Computed values

| Crystal | Symmetry | System | Functional | Remark | Result |
|---|---|---|---|---|---|
| (110)-oriented Al$_2$SiTe surface | I$\bar{4}$2d | 6.3 Å film | r2SCAN+SOC | - | computed band gap 0.19 eV |
| (11$\bar{2}$0)-oriented Br$_3$Cs surface | R$\bar{3}$m | 16.0 Å film | hybrid DFT (HSE06) | - | computed band gap 3.09 eV |
| V4NiGa | Cmmm | (100) surface, 9.8 Å film | HISS | - | density of states within about 0.2 eV of the Fermi level 0.520 states/eV per atom |
| full-Heusler Co$_2$CrIn | - | Tl$_\text{In}$, 1 in 8 | DFT (PBEsol) | - | density of states within about 0.4 eV of the Fermi level 1.178 states/eV per atom; spin polarisation near the Fermi level 63.67 %; net spin moment of the cell 25.05 μB; largest spin moment on one atom 1.788 μB |
| CoIn$_2$NiSb$_2$ | - | thin (11$\bar{2}$0)-oriented layer, about 9 Å thick ({110} on the underlying cubic axes), with Cu for the outermost Co | hybrid DFT (HSE06) | doubtful | work function 4.38 eV |
| Bi2InS4Cl | C2/m | Pb substituting for Bi, 1 in 6 | RS-DDH | doubtful: the moment doesn't fit the electron count, so bands are partly filled on this k-mesh | computed widest gap near the Fermi level 1.875 eV; computed gap between filled and empty levels 0.000 eV; net spin moment of the cell 0.750 μB; largest spin moment on one atom 0.116 μB |
| C$_2$SbSnZr$_4$ | P$\bar{6}$m2 | H$_\text{i}$[0], 32-atom cell, from the pure elements | DFT (PBEsol) | - | formation energy 0.22 eV |
| CoPt2Ni | R-3m | (11-20) surface, 6.7 Å film | EAM (force field) | - | surface energy 2.63 J/m2 |